{"compound": "non-crystalline In–Ga–Zn oxide with [In]:[Ga]:[Zn] = 2:1:1", "system": "nearest metal to an H on metal at interstitial H (charge -1)", "method": "LAK ΔSCF on r2SCAN geometries", "remark": "not checked against measurements; a learned potential made the glass; without the cell's charged background, about 0.2 eV higher per unit of positive charge; some sites aren't minima in HSE06; some sites include a lasting rearrangement of the glass; most sites probably have a lower form", "avg. ΔBE(In 3d) (14 In sites, vs. mean In BE of the defect-free film) [eV]": -0.19, "In 3d BE shift vs. the defect-free film's In mean (lowest of 14 In sites) [eV]": -0.58, "highest indium 3d binding-energy shift among the 14 sites occupied by indium, with that element's mean in the defect-free film taken as zero [eV]": 0.28, "mean core-level binding-energy shift ΔEB of In 3d (3 sites bonded to 4 O and 1 H, zero at the In average of the defect-free film) [eV]": -0.32, "mean core-level binding-energy shift ΔEB of In 3d (10 sites bonded to 5 O and 1 H, zero at the In average of the defect-free film) [eV]": -0.18}
{"compound": "non-crystalline In–Ga–Zn oxide with [In]:[Ga]:[Zn] = 1:3:6", "system": "In atom (with a share of the trapped electrons; neighbours O at 2.14, 2.18 and 2.23 Å; nearest metal Ga at 2.65 Å; 2.83 Å from the defect) at interstitial H (charge -1; as a hydroxyl; nearest metals Zn at 2.6 Å, Zn at 2.6 Å, Zn at 2.6 Å, Ga at 2.7 Å and Zn at 2.7 Å)", "method": "r2SCAN ΔSCF", "remark": "not checked against measurements; a learned potential made the glass; metals trap two of the electrons, and in HSE06 such forms are almost never as stable as charge +1; includes a lasting rearrangement of the glass; without the cell's charged background, about 0.2 eV higher per unit of positive charge", "In 3d core-level binding energy shift relative to the In average in the defect-free film [eV]": -0.14}
{"compound": "non-crystalline In–Ga–Zn oxide with [In]:[Ga]:[Zn] = 10:1:1", "system": "In atom (neighbours O at 2.07, 2.09, 2.13, 2.16 and 2.17 Å; nearest metal Zn at 3.21 Å; 2.67 Å from the defect) at interstitial H (charge +1; as a hydroxyl; nearest metals In at 2.7 Å, In at 2.7 Å, In at 2.9 Å, Zn at 3.1 Å and In at 3.1 Å)", "method": "HSE06 ΔSCF on r2SCAN geometries", "remark": "not checked against measurements; a learned potential made the glass; without the cell's charged background, about 0.2 eV higher per unit of positive charge", "In 3d core-level binding energy shift relative to the In average in the defect-free film [eV]": 0.09}
{"compound": "amorphous InGaO_x (In/Ga = 1/1)", "system": "In atom (with a share of the trapped electrons; neighbours O at 2.21, 2.21, 2.24 and 2.50 Å; H at 2.03 Å; nearest metal Ga at 2.71 Å; 1.71 Å from the defect) at an O vacancy with one H 2.1 Å away (charge -1; as H on metal; the missing O was bonded to 1 In and 2 Ga; the metals nearest to the vacant site are Ga at 1.4 Å, In at 1.7 Å, Ga at 2.5 Å, Ga at 3.4 Å and Ga at 3.4 Å)", "method": "r2SCAN ΔSCF", "remark": "not checked against measurements; a learned potential made the glass; the structure isn't a minimum in HSE06; metals trap two of the electrons, and in HSE06 such forms are almost never as stable as charge +1; without the cell's charged background, about 0.2 eV higher per unit of positive charge", "In 3d core-level binding energy shift relative to the In average in the defect-free film [eV]": -0.32}
{"compound": "amorphous InZnO_x (In/Zn = 1/5)", "system": "In atom (with a share of the trapped electrons; neighbours O at 2.13, 2.20, 2.24, 2.39 and 2.42 Å; nearest metal Zn at 2.60 Å; 3.0 Å from the defect) at interstitial H (charge -1; as a hydroxyl; nearest metals Zn at 2.5 Å, Zn at 2.5 Å, Zn at 2.6 Å, Zn at 2.7 Å and In at 2.9 Å)", "method": "HSE06 ΔSCF on r2SCAN geometries", "remark": "not checked against measurements; a learned potential made the glass; it may ionize in a larger cell; metals trap two of the electrons, and in HSE06 such forms are almost never as stable as charge +1; includes a lasting rearrangement of the glass; without the cell's charged background, about 0.2 eV higher per unit of positive charge", "In 3d core-level binding energy shift relative to the In average in the defect-free film [eV]": -0.74}
{"compound": "amorphous In-Ga oxide (In:Ga = 2:1)", "system": "In atom (with a share of the trapped electrons; neighbours O at 2.16, 2.25, 2.25 and 2.27 Å; nearest metal In at 2.86 Å; 1.89 Å from the defect) at an O vacancy holding one H (charge -1; as H on metal; the missing O was bonded to 3 In and 1 Ga; nearest metals In at 1.9 Å, Ga at 2.1 Å, In at 2.1 Å, In at 2.6 Å and In at 3.3 Å)", "method": "r2SCAN ΔSCF", "remark": "not checked against measurements; a learned potential made the glass; the structure isn't a minimum in HSE06; it may ionize in a larger cell; metals trap two of the electrons, and in HSE06 such forms are almost never as stable as charge +1; without the cell's charged background, about 0.2 eV higher per unit of positive charge", "In 3d core-level binding energy shift relative to the In average in the defect-free film [eV]": -0.38}
{"compound": "a-Al2O3 on a-InGaZn4O7", "system": "In atom (bonded to 5 O at 2.05 to 2.15 Å; 2.3 Å from the defect's centre; 2.1 Å into the amorphous InGaZn4O7 from the interface) at an O vacancy (charge +2; 1.4 Å into the amorphous InGaZn4O7 from the interface) in a stack", "method": "r2SCAN ΔSCF on HSE06 geometries", "remark": "atoms' shifts narrowly missed their lab check; one small model of the interface", "core-level shift (CLS) of In 3d from its mean binding energy inside the pristine (defect-free) amorphous InGaZn4O7 [eV]": 0.38}
{"compound": "amorphous InGaO_x (In/Ga = 3/1)", "system": "metal atom (of those within 4 Å) whose 1s level changes most at interstitial H (charge +1)", "method": "LAK ΔSCF on r2SCAN geometries", "remark": "not checked against measurements; a learned potential made the glass; without the cell's charged background, about 0.2 eV higher per unit of positive charge; some sites include a lasting rearrangement of the glass", "avg. ΔBE(In 3d) (25 In sites, vs. mean In BE of the defect-free film) [eV]": 0.20, "In 3d BE shift vs. the defect-free film's In mean (lowest of 25 In sites) [eV]": -0.45, "highest indium 3d binding-energy shift among the 25 sites occupied by indium, with that element's mean in the defect-free film taken as zero [eV]": 0.76, "In 3d core-level shift (CLS) averaged over the 8 sites with 5 O as bonded neighbours and referenced to the mean In binding energy in the defect-free film [eV]": 0.25, "In 3d core-level shift (CLS) averaged over the 15 sites with 6 O as bonded neighbours and referenced to the mean In binding energy in the defect-free film [eV]": 0.15}
{"compound": "non-crystalline In–Ga–Zn oxide with [In]:[Ga]:[Zn] = 3:1:1", "system": "In atom (neighbours O at 2.12, 2.17, 2.17, 2.20 and 2.36 Å; H at 1.93 Å; nearest metal In at 3.16 Å; 1.93 Å from the defect) at an O vacancy holding two H (charge +2; as one H on metal and a hydroxyl; the missing O was bonded to 3 In and 1 Zn; nearest metals In at 2.1 Å, In at 2.2 Å, Zn at 2.7 Å, In at 2.7 Å and Zn at 2.9 Å)", "method": "LAK ΔSCF on r2SCAN geometries", "remark": "not checked against measurements; a learned potential made the glass; without the cell's charged background, about 0.2 eV higher per unit of positive charge", "In 3d core-level binding energy shift relative to the In average in the defect-free film [eV]": 0.06}
{"compound": "amorphous InZnO_x (In/Zn = 1/3)", "system": "metal with a share of the trapped electrons at interstitial H (charge -1; with two electrons trapped on metals)", "method": "r2SCAN ΔSCF", "remark": "not checked against measurements; a learned potential made the glass; without the cell's charged background, about 0.2 eV higher per unit of positive charge; most sites may ionize in a larger cell; most sites include a lasting rearrangement of the glass; most sites are probably less stable than at charge +1", "avg. ΔBE(In 3d) (25 In sites, vs. mean In BE of the defect-free film) [eV]": -0.52, "In 3d BE shift vs. the defect-free film's In mean (lowest of 25 In sites) [eV]": -0.87, "highest indium 3d binding-energy shift among the 25 sites occupied by indium, with that element's mean in the defect-free film taken as zero [eV]": -0.18, "In 3d core-level shift (CLS) averaged over the 7 sites with 3 O as bonded neighbours and referenced to the mean In binding energy in the defect-free film [eV]": -0.55, "In 3d core-level shift (CLS) averaged over the 15 sites with 4 O as bonded neighbours and referenced to the mean In binding energy in the defect-free film [eV]": -0.53, "In 3d core-level shift (CLS) averaged over the 3 sites with 5 O as bonded neighbours and referenced to the mean In binding energy in the defect-free film [eV]": -0.37}
{"compound": "non-crystalline In–Ga–Zn oxide with [In]:[Ga]:[Zn] = 3:2:1", "system": "In atom (with a share of the trapped electrons; neighbours O at 2.12, 2.18, 2.26 and 2.45 Å; nearest metal Ga at 3.10 Å; 1.76 Å from the defect) at an O vacancy (charge 0; the missing O was bonded to 2 In and 1 Ga; nearest metals In at 1.5 Å, In at 1.8 Å, Ga at 2.2 Å, In at 3.6 Å and Ga at 3.7 Å)", "method": "LAK ΔSCF on r2SCAN geometries", "remark": "not checked against measurements; a learned potential made the glass; the structure isn't a minimum in HSE06", "In 3d core-level binding energy shift relative to the In average in the defect-free film [eV]": -0.23}
{"compound": "ZB InP", "system": "(P_In + P_In) complex, charge 0, atom: In with 4 P at 2.54 to 2.64 Å, 3.9 Å from the defect", "method": "r2SCAN ΔSCF", "remark": "such values missed their lab check, which had only other elements; one k-point can split like atoms by about 0.3 eV", "binding-energy shift of the In 3d photoemission peak from its position in the defect-free material [eV]": 0.20, "In 3d BE shift due to initial-state effects, relative to the perfect lattice [eV]": 0.26, "final-state term of the In 3d CLS (referenced to the defect-free bulk) [eV]": -0.06}
{"compound": "amorphous HfO2 on amorphous InGa3Zn2O8", "system": "In atom (bonded to 5 O at 2.04 to 2.34 Å; 2.9 Å from the defect's centre; 3.6 Å into the amorphous InGa3Zn2O8 from the interface) at C on O's site with added H (charge +7; 2.9 Å into the amorphous InGa3Zn2O8 from the interface) in a stack", "method": "HSE06 ΔSCF", "remark": "atoms' shifts narrowly missed their lab check; one small model of the interface; includes a wider rearrangement of the stack; an unsure alignment; atoms move off their sites", "defect-induced shift in the In 3d binding energy of the same atom [eV]": 0.86}
{"compound": "amorphous In2O3", "system": "In atom (neighbours O at 2.08, 2.14, 2.26, 2.29 and 2.32 Å; H at 1.85 Å; nearest metal In at 3.04 Å; 1.85 Å from the defect) at an O vacancy holding one H (charge -1; as H on metal; the missing O was bonded to 4 In; nearest metals In at 1.9 Å, In at 2.2 Å, In at 2.4 Å, In at 2.4 Å and In at 3.4 Å)", "method": "r2SCAN ΔSCF", "remark": "not checked against measurements; a learned potential made the glass; it may ionize in a larger cell; metals trap two of the electrons, and in HSE06 such forms are almost never as stable as charge +1; includes a lasting rearrangement of the glass; without the cell's charged background, about 0.2 eV higher per unit of positive charge", "In 3d core-level binding energy shift relative to the In average in the defect-free film [eV]": -0.26}
{"compound": "non-crystalline In–Ga–Zn oxide with [In]:[Ga]:[Zn] = 4:1:1", "system": "In atom (with a share of the trapped electrons; neighbours O at 2.18, 2.22, 2.24 and 2.45 Å; nearest metal Ga at 2.68 Å; 1.72 Å from the defect) at an O vacancy holding one H (charge -1; as H on metal; the missing O was bonded to 1 In and 2 Ga; nearest metals Ga at 1.6 Å, In at 1.7 Å, Ga at 2.1 Å, In at 3.5 Å and In at 3.6 Å)", "method": "LAK ΔSCF on r2SCAN geometries", "remark": "not checked against measurements; a learned potential made the glass; it may ionize in a larger cell; metals trap two of the electrons, and in HSE06 such forms are almost never as stable as charge +1; without the cell's charged background, about 0.2 eV higher per unit of positive charge", "In 3d core-level binding energy shift relative to the In average in the defect-free film [eV]": -0.30}
{"compound": "a-InGaZnO4 at a low density of 4.75 g/cm³", "system": "metal with a share of the trapped electrons at an O vacancy holding one H (charge -1; with two electrons trapped on metals)", "method": "LAK ΔSCF on r2SCAN geometries", "remark": "not checked against measurements; a learned potential made the glass; without the cell's charged background, about 0.2 eV higher per unit of positive charge; most sites may ionize in a larger cell; some sites aren't minima in HSE06; some sites include a lasting rearrangement of the glass; most sites are probably less stable than at charge +1", "avg. ΔBE(In 3d) (30 In sites, vs. mean In BE of the defect-free film) [eV]": -0.56, "In 3d BE shift vs. the defect-free film's In mean (lowest of 30 In sites) [eV]": -1.24, "highest indium 3d binding-energy shift among the 30 sites occupied by indium, with that element's mean in the defect-free film taken as zero [eV]": 0.21, "In 3d core-level shift (CLS) averaged over the 10 sites with 3 O as bonded neighbours and referenced to the mean In binding energy in the defect-free film [eV]": -0.58}
{"compound": "amorphous InGaO_x (In/Ga = 1/2)", "system": "In atom (with a share of the trapped electrons; neighbours O at 2.12, 2.14, 2.20 and 2.27 Å; nearest metal In at 2.78 Å; 6.19 Å from the defect) at interstitial H (charge -1; as a hydroxyl; nearest metals Ga at 2.3 Å, Ga at 2.5 Å, Ga at 2.5 Å, Ga at 2.6 Å and In at 3.0 Å)", "method": "HSE06 ΔSCF on r2SCAN geometries", "remark": "not checked against measurements; a learned potential made the glass; metals trap two of the electrons, and in HSE06 such forms are almost never as stable as charge +1; includes a lasting rearrangement of the glass; without the cell's charged background, about 0.2 eV higher per unit of positive charge", "In 3d core-level binding energy shift relative to the In average in the defect-free film [eV]": -0.62}
{"compound": "amorphous InZnO_x (In/Zn = 2/1)", "system": "nearest metal to an H on metal at an O vacancy holding one H (charge -1; with two electrons trapped on metals)", "method": "r2SCAN ΔSCF", "remark": "not checked against measurements; a learned potential made the glass; without the cell's charged background, about 0.2 eV higher per unit of positive charge; most sites may ionize in a larger cell; some sites aren't minima in HSE06; some sites include a lasting rearrangement of the glass; most sites are probably less stable than at charge +1", "avg. ΔBE(In 3d) (12 In sites, vs. mean In BE of the defect-free film) [eV]": 0.02, "In 3d BE shift vs. the defect-free film's In mean (lowest of 12 In sites) [eV]": -0.25, "highest indium 3d binding-energy shift among the 12 sites occupied by indium, with that element's mean in the defect-free film taken as zero [eV]": 0.34, "mean core-level binding-energy shift ΔEB of In 3d (7 sites bonded to 4 O and 1 H, zero at the In average of the defect-free film) [eV]": 0.06, "mean core-level binding-energy shift ΔEB of In 3d (4 sites bonded to 5 O and 1 H, zero at the In average of the defect-free film) [eV]": -0.01, "avg. ΔBE(Zn 2p) (8 Zn sites, vs. mean Zn BE of the defect-free film) [eV]": 0.23}
{"compound": "amorphous Al2O3 on amorphous In3GaZn2O8", "system": "In atom (bonded to 4 O at 2.09 to 2.15 Å and 1 F at 2.24 Å; bonded to the added F; 0.7 Å into the amorphous Al2O3 from the interface) at an O vacancy with added F (charge +1; 1.2 Å into the amorphous In3GaZn2O8 from the interface) in a stack", "method": "r2SCAN ΔSCF on HSE06 geometries", "remark": "atoms' shifts narrowly missed their lab check; one small model of the interface", "defect-induced shift in the In 3d binding energy of the same atom [eV]": 0.72}
{"compound": "a-HfO2 on a-In3GaZn2O8", "system": "In atom (bonded to 5 O at 2.11 to 2.25 Å; 2.4 Å from the defect's centre; 0.1 Å into the amorphous In3GaZn2O8 from the interface) at an O vacancy (charge +2; 0.7 Å into the amorphous In3GaZn2O8 from the interface) in a stack", "method": "r2SCAN ΔSCF on HSE06 geometries", "remark": "atoms' shifts narrowly missed their lab check; one small model of the interface; not converged with the cell's size", "core-level shift (CLS) of In 3d from its mean binding energy inside the pristine (defect-free) amorphous In3GaZn2O8 [eV]": 1.05}
{"compound": "non-crystalline In–Ga–Zn oxide with [In]:[Ga]:[Zn] = 2:1:3", "system": "In atom (neighbours O at 2.08, 2.25, 2.26, 2.27 and 2.29 Å; H at 1.97 Å; nearest metal Zn at 2.91 Å; 1.97 Å from the defect) at an O vacancy holding one H (charge -1; as H on metal; the missing O was bonded to 3 In and 1 Zn; nearest metals In at 2.0 Å, In at 2.1 Å, Zn at 2.4 Å, Zn at 3.2 Å and Zn at 3.2 Å)", "method": "LAK ΔSCF on r2SCAN geometries", "remark": "not checked against measurements; a learned potential made the glass; it may ionize in a larger cell; metals trap two of the electrons, and in HSE06 such forms are almost never as stable as charge +1; includes a lasting rearrangement of the glass; without the cell's charged background, about 0.2 eV higher per unit of positive charge", "In 3d core-level binding energy shift relative to the In average in the defect-free film [eV]": 0.00}
{"compound": "non-crystalline In–Ga–Zn oxide with [In]:[Ga]:[Zn] = 5:1:6", "system": "In atom (with a share of the trapped electrons; neighbours O at 2.14, 2.20, 2.24 and 2.36 Å; H at 2.03 Å; nearest metal In at 2.89 Å; 1.85 Å from the defect) at an O vacancy with one H 2.6 Å away (charge -1; as H on metal; the missing O was bonded to 2 In and 2 Zn; the metals nearest to the vacant site are In at 1.6 Å, In at 1.9 Å, Zn at 2.6 Å, Zn at 2.7 Å and Zn at 2.9 Å)", "method": "r2SCAN ΔSCF", "remark": "not checked against measurements; a learned potential made the glass; it may ionize in a larger cell; metals trap two of the electrons, and in HSE06 such forms are almost never as stable as charge +1; without the cell's charged background, about 0.2 eV higher per unit of positive charge", "In 3d core-level binding energy shift relative to the In average in the defect-free film [eV]": -0.31}
{"compound": "non-crystalline In–Ga–Zn oxide with [In]:[Ga]:[Zn] = 1:4:1", "system": "In atom (with a share of the trapped electrons; neighbours O at 2.12, 2.14 and 2.15 Å; nearest metal Ga at 2.72 Å; 3.57 Å from the defect) at interstitial H (charge -1; as a hydroxyl; nearest metals Ga at 2.5 Å, Ga at 2.5 Å, Ga at 2.7 Å, Ga at 2.9 Å and Zn at 2.9 Å)", "method": "HSE06 ΔSCF on r2SCAN geometries", "remark": "not checked against measurements; a learned potential made the glass; metals trap two of the electrons, and in HSE06 such forms are almost never as stable as charge +1; includes a lasting rearrangement of the glass; without the cell's charged background, about 0.2 eV higher per unit of positive charge", "In 3d core-level binding energy shift relative to the In average in the defect-free film [eV]": -0.90}
{"compound": "non-crystalline In–Ga–Zn oxide with [In]:[Ga]:[Zn] = 5:1:3", "system": "In atom (with a share of the trapped electrons; neighbours O at 2.14, 2.26, 2.28, 2.34 and 2.39 Å; nearest metal In at 2.86 Å; 2.01 Å from the defect) at an O vacancy holding one H (charge -1; as H on metal; the missing O was bonded to 3 In and 1 Zn; nearest metals In at 2.0 Å, In at 2.0 Å, Zn at 2.3 Å, In at 2.5 Å and In at 3.7 Å)", "method": "LAK ΔSCF on r2SCAN geometries", "remark": "not checked against measurements; a learned potential made the glass; it may ionize in a larger cell; metals trap two of the electrons, and in HSE06 such forms are almost never as stable as charge +1; without the cell's charged background, about 0.2 eV higher per unit of positive charge", "In 3d core-level binding energy shift relative to the In average in the defect-free film [eV]": -0.51}